Computed values

PBEsol run on Cu in Fm-3m, ordered alloy with Zn on 1 of 16 Cu sites, neutral Cu15Zn cell of symmetry Im-3m, in tension along [110], other stresses relaxed finished: tensile stress (true) at 1% extension = 1.45 GPa, tensile stress (true) at 2.5% extension = 3.20 GPa, tensile stress (true) at 5% extension = 4.91 GPa, tensile stress (true) at 6.2% extension = 5.29 GPa, tensile stress (true) at 7.5% extension = 5.39 GPa, tensile stress (true) at 8.8% extension = 5.25 GPa
r2SCAN run on cubic platinum dialuminide in Fm-3m, CaF2 prototype, tensile axis ∥ [111], constant hydrostatic P = 4 GPa, other σij relaxed, σ = ε = 0 under pressure alone (remark: past the first instability in r2SCAN) finished: tensile stress (true) at 30% extension = 21.5 GPa, tensile stress (true) at 32.5% extension = 21.9 GPa, tensile stress (true) at 33.8% extension = 22.1 GPa, tensile stress (true) at 35% extension = 22.0 GPa, tensile stress (true) at 36.2% extension = 21.2 GPa, tensile stress (true) at 37.5% extension = 20.0 GPa
r2SCAN run on cubic scandium trialuminide in Pm-3m, L12 structure, tension along [100] at a constant negative pressure of −2 GPa, other stresses relaxed, stress and strain taken relative to the hydrostatic state finished: tensile stress (true) at 1% extension = 1.80 GPa, tensile stress (true) at 2.5% extension = 4.33 GPa, tensile stress (true) at 5% extension = 7.98 GPa, tensile stress (true) at 7.5% extension = 10.9 GPa, tensile stress (true) at 10% extension = 12.8 GPa
RPBE run on cubic niobium nitride in Fm-3m, constant hydrostatic P = 4 GPa, tension ∥ [111], other σij relaxed, σ and ε referenced to the state under P alone (remark: in r2SCAN the structure is unstable, or nearly so, even before it's strained) finished: tensile stress (true) at 15% extension = 24.7 GPa, tensile stress (true) at 17.5% extension = 31.3 GPa, tensile stress (true) at 20% extension = 38.5 GPa, tensile stress (true) at 22.5% extension = 46.2 GPa, tensile stress (true) at 25% extension = 53.8 GPa, tensile stress (true) at 27.5% extension = 60.9 GPa